First-principles data

r²SCAN run on Ir₅Sc₂Sn (Pbam, orthorhombic) finished: ħω_p = 2.94 eV, rms Fermi velocity ⟨v_F²⟩^(1/2) = 3.59 ×10⁵ m/s, λ × ρ0 = 22.2 ×10⁻¹⁶ Ω m², lowest free-carrier plasma energy = 2.42 eV, ħω_p (max) = 3.43 eV, figure of merit ρλ along the optimal transport axis = 17.1 ×10⁻¹⁶ Ω m²